DFT results

At the GGA-PBEsol level, Cr8BC3 in C2 shows an atomic volume of 9 Å³ per atom.